Computed values

Y3BBi (#65) by r²SCAN+rVV10 => ⟨q_Bader⟩(Y) 1.45 e, ⟨q_Bader⟩(B) -2.48 e, ⟨q_Bader⟩(Bi) -1.86 e
Ra(HF2)2 (#70) by r2SCAN meta-GGA => ⟨q_Bader⟩(Ra) 1.80 e, ⟨q_Bader⟩(H) 0.74 e, ⟨q_Bader⟩(F) -0.82 e
K3Cu2F7 (potassium copper fluoride) (#139) by r²SCAN+U => ⟨q_Bader⟩(K) 0.89 e, ⟨q_Bader⟩(Cu) 1.44 e, ⟨q_Bader⟩(F) -0.80 e
Ni2Te3 (nickel telluride) (#166) by r²SCAN+rVV10 => ⟨q_Bader⟩(Ni) 0.03 e, ⟨q_Bader⟩(Te) -0.02 e
ZrNbCo (Fddd) by r2SCAN meta-GGA => ⟨q_Bader⟩(Zr) 1.02 e, ⟨q_Bader⟩(Nb) 0.34 e, ⟨q_Bader⟩(Co) -1.36 e
InSb2Te4 (#63) by r²SCAN+rVV10 => ⟨q_Bader⟩(In) 0.69 e, ⟨q_Bader⟩(Sb) 0.59 e, ⟨q_Bader⟩(Te) -0.47 e
V2MoSe6 (vanadium molybdenum selenide) (#12) by r²SCAN+rVV10 => ⟨q_Bader⟩(V) 1.38 e, ⟨q_Bader⟩(Mo) 1.03 e, ⟨q_Bader⟩(Se) -0.63 e
Ca2Zn5Ge3 (P-4m2) by r2SCAN meta-GGA => ⟨q_Bader⟩(Ca) 1.42 e, ⟨q_Bader⟩(Zn) -0.22 e, ⟨q_Bader⟩(Ge) -0.57 e
Fe-Co-Pt compound Fe5CoPt2 (#139) by r2SCAN meta-GGA => ⟨q_Bader⟩(Fe) 0.49 e, ⟨q_Bader⟩(Co) 0.03 e, ⟨q_Bader⟩(Pt) -1.24 e
CaCo2Si (calcium cobalt silicide) (#166) by r2SCAN meta-GGA => ⟨q_Bader⟩(Ca) 1.40 e, ⟨q_Bader⟩(Co) -0.46 e, ⟨q_Bader⟩(Si) -0.47 e
RaCaMgP2 (radium calcium magnesium phosphide) (#36) by r²SCAN+rVV10 => ⟨q_Bader⟩(Ra) 1.36 e, ⟨q_Bader⟩(Ca) 1.40 e, ⟨q_Bader⟩(Mg) 1.57 e, ⟨q_Bader⟩(P) -2.17 e
Zr2VSi2 (zirconium vanadium silicide) (#127) by r2SCAN meta-GGA => ⟨q_Bader⟩(Zr) 1.35 e, ⟨q_Bader⟩(V) 0.48 e, ⟨q_Bader⟩(Si) -1.59 e
Sc-Cu-Ga compound Sc3Cu2Ga4 (#12) by r2SCAN meta-GGA => ⟨q_Bader⟩(Sc) 1.53 e, ⟨q_Bader⟩(Cu) -0.80 e, ⟨q_Bader⟩(Ga) -0.75 e
Lu2Co3Si5 (lutetium cobalt silicide) (#15) by r2SCAN meta-GGA => ⟨q_Bader⟩(Lu) 1.64 e, ⟨q_Bader⟩(Co) -0.85 e, ⟨q_Bader⟩(Si) -0.15 e
Y-Co compound Y2Co (#12) by r2SCAN meta-GGA => ⟨q_Bader⟩(Y) 1.06 e, ⟨q_Bader⟩(Co) -2.12 e
MgCo4B4 (magnesium cobalt boride) (#137) by r2SCAN meta-GGA => ⟨q_Bader⟩(Mg) 1.69 e, ⟨q_Bader⟩(Co) -0.07 e, ⟨q_Bader⟩(B) -0.36 e
Y2NiRuZn (Imm2) by r2SCAN meta-GGA => ⟨q_Bader⟩(Y) 1.54 e, ⟨q_Bader⟩(Ni) -1.08 e, ⟨q_Bader⟩(Ru) -1.64 e, ⟨q_Bader⟩(Zn) -0.37 e
C2I2F4 (#14) by r²SCAN+rVV10 => ⟨q_Bader⟩(C) 1.20 e, ⟨q_Bader⟩(I) 0.15 e, ⟨q_Bader⟩(F) -0.68 e
Tl6TeI2Cl2 (#12) by r²SCAN+rVV10 => ⟨q_Bader⟩(Tl) 0.56 e, ⟨q_Bader⟩(Te) -0.78 e, ⟨q_Bader⟩(I) -0.57 e, ⟨q_Bader⟩(Cl) -0.70 e
ordered Sr0.5Ca0.5B6 (#123) by r2SCAN meta-GGA => ⟨q_Bader⟩(Sr) 1.55 e, ⟨q_Bader⟩(Ca) 1.58 e, ⟨q_Bader⟩(B) -0.26 e
Rb2LiRhCl6 (P-3m1) by r²SCAN+rVV10 => ⟨q_Bader⟩(Rb) 0.88 e, ⟨q_Bader⟩(Li) 0.90 e, ⟨q_Bader⟩(Rh) 0.99 e, ⟨q_Bader⟩(Cl) -0.61 e
Bi(SH)S (#62) by r²SCAN+rVV10 => ⟨q_Bader⟩(Bi) 1.38 e, ⟨q_Bader⟩(H) 0.02 e, ⟨q_Bader⟩(S) -0.70 e
RbPTeO5 (#2) by r2SCAN meta-GGA => ⟨q_Bader⟩(Rb) 0.90 e, ⟨q_Bader⟩(P) 3.85 e, ⟨q_Bader⟩(Te) 2.48 e, ⟨q_Bader⟩(O) -1.45 e
Cr3TeO8 (#186) by r²SCAN+U => ⟨q_Bader⟩(Cr) 1.94 e, ⟨q_Bader⟩(Te) 3.39 e, ⟨q_Bader⟩(O) -1.15 e
TiMoP2 (titanium molybdenum phosphide) (#164) by r2SCAN meta-GGA => ⟨q_Bader⟩(Ti) 1.42 e, ⟨q_Bader⟩(Mo) 0.93 e, ⟨q_Bader⟩(P) -1.17 e
Y-Pd-Al compound Y3Pd2Al9 (#71) by r2SCAN meta-GGA => ⟨q_Bader⟩(Y) 1.55 e, ⟨q_Bader⟩(Pd) -2.38 e, ⟨q_Bader⟩(Al) 0.01 e
Li2CuPuCl8 (lithium copper plutonium chloride) (#2) by r²SCAN+U+rVV10 => ⟨q_Bader⟩(Li) 0.92 e, ⟨q_Bader⟩(Cu) 1.03 e, ⟨q_Bader⟩(Pu) 2.26 e, ⟨q_Bader⟩(Cl) -0.64 e
Cr-Pd-Cu compound CrPd14Cu (#123) by r2SCAN meta-GGA => ⟨q_Bader⟩(Cr) 1.06 e, ⟨q_Bader⟩(Pd) -0.10 e, ⟨q_Bader⟩(Cu) 0.31 e
NiTiTaO6 (P42nm) by r²SCAN+U => ⟨q_Bader⟩(Ni) 1.54 e, ⟨q_Bader⟩(Ti) 2.41 e, ⟨q_Bader⟩(Ta) 3.04 e, ⟨q_Bader⟩(O) -1.16 e
C28H20Cl8N4O10 (P-1) by r²SCAN+rVV10 => ⟨q_Bader⟩(C) 0.15 e, ⟨q_Bader⟩(H) 0.10 e, ⟨q_Bader⟩(O) -0.61 e, ⟨q_Bader⟩(N) 0.37 e, ⟨q_Bader⟩(Cl) -0.19 e
GeV(BO3)2 (R-3) by r²SCAN+U => ⟨q_Bader⟩(Ge) 2.61 e, ⟨q_Bader⟩(V) 1.59 e, ⟨q_Bader⟩(B) 2.43 e, ⟨q_Bader⟩(O) -1.51 e
Pb3MgBr8 (R-3m) by r²SCAN+rVV10 => ⟨q_Bader⟩(Pb) 1.18 e, ⟨q_Bader⟩(Mg) 1.72 e, ⟨q_Bader⟩(Br) -0.66 e